DFT results

YSc4Ir5 in P4/mmm, (110) surface, 9.1 Å film / DFT (PBEsol) / work function: 4.08 eV
TaRhCoZn in F-43m, (110) surface, 6.4 Å film / DFT (PBEsol) / work function: 4.73 eV
Ti4NbCN4 in I4/mmm, (001) surface, 10.6 Å film / DFT (PBEsol) / work function: 2.99 eV
In<sub>6</sub>Zr<sub>5</sub>Hf in Immm, (001) facet, 19.8 Å slab / DFT (PBEsol) / work function: 3.92 eV